According to r2SCAN+D3(BJ), HfTi2S4Se2 in No. 164 has a density of 4.884 g/cm³, a mean distance to the nearest neighbour of 2.487 Å, a lattice constant a of 3.532 Å, a lattice constant c of 17.63 Å and a mean distance from the Ti site to its 6 nearest neighbours of 2.496 Å.

At the r²SCAN level, TiNb5N6 in No. 189 shows a density of 7.888 g/cm³, a mean distance to the nearest neighbour of 2.188 Å, a lattice constant a of 5.135 Å, a lattice constant c of 5.499 Å and a mean distance from the Ti site to its 6 nearest neighbours of 2.183 Å.

At the r²SCAN level, ReRu2 in P63/mmc shows a density of 15.46 g/cm³, a mean distance to the nearest neighbour of 2.656 Å, a lattice constant a of 2.729 Å, a lattice constant c of 12.93 Å and a mean distance from the Re site to its 12 nearest neighbours of 2.692 Å.

At the r²SCAN level, ordered Ga0.75In0.25N in No. 160 shows a density of 6.368 g/cm³, a mean distance to the nearest neighbour of 1.960 Å, a lattice constant a of 3.263 Å, a lattice constant c of 32.24 Å and a mean distance from the In site to its 4 nearest neighbours of 2.106 Å.

At the r²SCAN level, CoNiHg2 in No. 123 (remark: not the ground state) shows a density of 13.85 g/cm³, a mean distance to the nearest neighbour of 2.714 Å, a lattice constant a of 3.061 Å, a lattice constant c of 6.639 Å and a mean distance from the Hg site to its 12 nearest neighbours of 2.839 Å.

According to r²SCAN, BaInCu2 in No. 160 has a density of 6.252 g/cm³, a mean distance to the nearest neighbour of 2.799 Å, a lattice constant a of 4.390 Å, a lattice constant c of 18.11 Å and a mean distance from the In site to its 6 nearest neighbours of 2.702 Å.

At the PBEsol level, La2PdGa in No. 38 shows a density of 7.391 g/cm³, a mean distance to the nearest neighbour of 2.830 Å, a lattice constant a of 4.358 Å, a lattice constant b of 4.439 Å, a lattice constant c of 10.55 Å and a mean distance from the Pd site to its 2 nearest neighbours of 2.639 Å.

At the r²SCAN level, CdIn2SiN4 in I-42m shows a density of 6.505 g/cm³, a mean distance to the nearest neighbour of 1.922 Å, a lattice constant a of 4.918 Å, a lattice constant c of 8.995 Å and a mean distance from the Si site to its 4 nearest neighbours of 1.757 Å.